DFT results

Within r2SCAN meta-GGA, CsBe2P3O10 [C2/c, no. 15] is found to have a conduction-band density-of-states effective mass of 0.53 mₑ, a conduction-band effective DOS at 300 K of 9.8e+18 cm⁻³, an energy separation between the two lowest conduction bands of 1.56 eV, a density-of-states mass m_d* for holes of 25 mₑ, a valence-band effective DOS at 300 K of 3.2e+21 cm⁻³ and an energy separation ΔE to the next valence band of 0.00 eV.
Within r2SCAN+rVV10, La2OBr3 [C2/m, no. 12] is found to have a conduction-band density-of-states effective mass of 4.9 mₑ, a conduction-band effective DOS at 300 K of 2.7e+20 cm⁻³, an energy separation between the two lowest conduction bands of 0.12 eV, a hole effective mass m_p* of 14 mₑ, a density-of-states mass m_d* for holes of 12 mₑ and a valence-band effective DOS at 300 K of 1e+21 cm⁻³.
Sr3CaMnTi3O12 [Pma2, no. 28] was studied in r2SCAN+U, where its conduction-band density-of-states effective mass equals 1.2 mₑ, its conduction-band effective DOS at 300 K equals 3.2e+19 cm⁻³, its CB1–CB2 separation within the CBM spin channel equals 0.00 eV, its hole effective mass m_p* equals 1.9 mₑ, its density-of-states mass m_d* for holes equals 4.7 mₑ and its valence-band effective DOS at 300 K equals 2.6e+20 cm⁻³.
Within r2SCAN meta-GGA, Sr2Pb(OH)8 [P2_1/c, no. 14] is found to have a conduction-band density-of-states effective mass of 0.64 mₑ, a conduction-band effective DOS at 300 K of 1.3e+19 cm⁻³, an energy separation between the two lowest conduction bands of 0.45 eV, a hole effective mass m_p* of 8.5 mₑ, a density-of-states mass m_d* for holes of 9.9 mₑ and a valence-band effective DOS at 300 K of 7.8e+20 cm⁻³.
Within r2SCAN+rVV10, KLiTiTe3 [P21/m] is found to have a conduction-band density-of-states effective mass of 1.7 mₑ, a conduction-band effective DOS at 300 K of 5.6e+19 cm⁻³, an energy separation between the two lowest conduction bands of 0.09 eV, a hole effective mass m_p* of 0.26 mₑ, a density-of-states mass m_d* for holes of 1.2 mₑ and a valence-band effective DOS at 300 K of 3.4e+19 cm⁻³.
Fr2(NH3)H2 [Cm, no. 8] was studied in r2SCAN meta-GGA, where its conduction-band density-of-states effective mass equals 2.3 mₑ, its conduction-band effective DOS at 300 K equals 8.6e+19 cm⁻³, its energy separation between the two lowest conduction bands equals 0.37 eV, its hole effective mass m_p* equals 1.2 mₑ, its density-of-states mass m_d* for holes equals 1.4 mₑ and its valence-band effective DOS at 300 K equals 4e+19 cm⁻³.
Within r2SCAN+U, LiFeWO4Cl [P2_1/m, no. 11] is found to have a conduction-band density-of-states effective mass of 6.7 mₑ, a conduction-band effective DOS at 300 K of 4.4e+20 cm⁻³, a CB1–CB2 separation within the CBM spin channel of 0.00 eV, a hole effective mass m_p* of 10 mₑ, a density-of-states mass m_d* for holes of 11 mₑ and a valence-band effective DOS at 300 K of 9.7e+20 cm⁻³.
Within r2SCAN+rVV10, C16H13N3O5S [P-1, no. 2] is found to have a conduction-band density-of-states effective mass of 5.5 mₑ, a conduction-band effective DOS at 300 K of 3.2e+20 cm⁻³, an energy separation between the two lowest conduction bands of 0.00 eV, a density-of-states mass m_d* for holes of 15 mₑ, a valence-band effective DOS at 300 K of 1.5e+21 cm⁻³ and an energy separation ΔE to the next valence band of 0.00 eV.